Simulation summary

GdNiAl(10-10) slab (space group P-62m, No. 189), 5.9-Å-thick slab by r2SCAN → work function φ 2.9 eV
MoCo2Al(1 1 0) slab (space group Fm-3m, No. 225), 4.1-Å-thick slab by r2SCAN → work function φ 4.8 eV
TiGa2, (001) film, about 12 Å thick by HSE06 → work function φ 4.1 eV
Mn5Si(10-10) slab (space group P-62m, No. 189), 14.7-Å-thick slab by PBEsol (remark: doubtful) → work function φ 4.2 eV
MnIr2Al4 (space group R-3m), (0001) surface, 13.4 Å film by rev-vdW-DF2 → work function φ 4.3 eV
LaY4Al2(11-20) slab (space group R-3m, No. 166), 8.0-Å-thick slab by r²SCAN+SOC → work function φ 3.4 eV
Pt2B(10-11) slab (space group P6_3/mmc, No. 194), 7.3-Å-thick slab by HSE06 → work function φ 5.3 eV
La4GeSb, film, in (001) orientation,, thickness t ≈ 9 Å (ordered-cell indices), Bi substitution at the outermost Sb sites by HSE06 → work function φ 3.5 eV
Nb8Au(1 1 0) slab (space group I4/mmm, No. 139), 13.7-Å-thick slab by HISS → work function φ 4.5 eV
VFe2Pt2, film, in (001) orientation,, approximately 8 Å in thickness, {110}-oriented with respect to the parent tetragonal axes by PBEsol (remark: doubtful) → work function φ 4.8 eV
ScZrRh2(1 1 0) slab (space group Fm-3m, No. 225), 9.1-Å-thick slab by PBEsol → work function φ 4.1 eV
CaNiIn2, (001) film, about 8 Å thick, with Al for the outermost In by r2SCAN → work function φ 4.1 eV
MgCo2B2(1 0 0) slab (space group I4/mmm, No. 139), 3.4-Å-thick slab by PBEsol → work function φ 4.2 eV
LaYPdCu(1 1 0) slab (space group F-43m, No. 216), 5.0-Å-thick slab by PBEsol → work function φ 2.7 eV
Pd3Te2, (010) film, about 11 Å thick, with Se for the outermost Te by HSE03 → work function φ 5.0 eV
ScCo2BSi(1 0 0) slab (space group I4mm, No. 107), 3.6-Å-thick slab by r2SCAN → work function φ 4.1 eV